OFR2 run on Pt3CoGe4 (space group Pm) (remark: doubtful: it includes the strain energy of another functional's geometry) finished: E_form = -0.42 eV/atom
r2SCAN+SOC run on MgZr2Pt4Zn (space group R3m), R3m order with 25% unlike pairs (remark: doubtful: it includes the strain energy of another functional's geometry) finished: E_form = -0.87 eV/atom
PET-MAD-S 1.6 (machine-learned potential) run on AgPbSeF (space group P4/nmm) finished: elastic tensor component C44 = 21.08 GPa, ν_VRH = 0.345, longitudinal sound speed in the polycrystalline material = 3.207 km s⁻¹, transverse sound velocity vt of the polycrystalline aggregate = 1.560 km s⁻¹, θD^el = 191.2 K
r2SCAN run on MgLa2CrO6 (space group R-3) finished: reflectivity at 589 nm = 15.34 %, refractive index n (λ = 589 nm) = 2.257, imaginary part of the refractive index at 589 nm = 0.234, refractive index n (λ = 193 nm) = 2.347, imaginary part of the refractive index at 193 nm = 1.228
HSE06 run on Sr2In6Ga (space group P-3m1), on the lattice of Sr2In6Sn finished: compression modulus = 31 GPa
OFR2 run on CrPd2Ag (space group P4/mmm), at 16 GPa finished: magnetic moment per atom = 0.84 μB per atom
LDA run on CrTeBr (space group R3m) finished: magnetic moment per atom = 1.00 μB per atom
PBEsol run on orthorhombic SrSnO3 (space group Pnma) finished: directionally averaged hole effective mass (harmonic mean) = 1.973 m₀
r2SCAN run on FePt3Cd2 (space group P4/mmm) finished: magnetic moment per atom = 0.64 μB per atom
WC run on RuFe2AlC (space group P4/mmm), spins up-up-down finished: density of electronic states g(E) within roughly 0.4 eV on either side of the Fermi level = 0.900 states/eV per atom, spin polarization near the Fermi level = -12.57 %, largest on-site spin moment = 1.083 Bohr magnetons
r2SCAN run on In3Al2GaN5P (space group Cm) finished: volumetric mass density = 5.446 g/cm^3, average nearest-neighbour interatomic distance = 2.029 Å, lattice parameter a = 12.89 Å, length of lattice vector b = 3.424 Å, unit-cell parameter c = 8.217 Å, angle between the a and c axes of the conventional cell = 106.8 deg
rVV10 run on C6At6 (space group P2_1/c) finished: G_Hill = 11.45 GPa, VRH Young's modulus = 29.55 GPa, ν_VRH = 0.290, longitudinal sound speed in the polycrystalline material = 2.372 km s⁻¹, transverse sound velocity vt of the polycrystalline aggregate = 1.289 km s⁻¹